{"formula": "the reaction Mo((CH3)3CN)(N(CH3)2)* → Mo((CH3)3CN)* + N(CH3)2* on Mo(110)", "xc": "harmonic transition-state theory on r2SCAN+rVV10//rev-vdW-DF2", "remark": "the same calculation in rev-vdW-DF2 missed its lab check on barriers; a bond is so stretched that an adsorbate may be little more than its pieces; a ligand is bound by another atom than usual", "common logarithm of the rate constant of the back reaction in s⁻¹ per site, at 300 °C and unit coverages": 6.0}